Calculated properties

PBE+U gives H4FeO2Cl2 [C2/m] a maximum spin magnetic moment on a single atom of 3.397 μB.

PBE+D3 predicts that ordered ZnS0.6Se0.4 [R3m] (+1.2% strain applied along the [1-100] axis) has a theoretical band gap of 1.93 eV.